DFT results

Experiment gives BiOF (P4/nmm) a band gap of 3.6 eV (approximate value). Calculations on BiOF (space group #14) with HSE06 yield a calculated energy gap of 4.41 eV.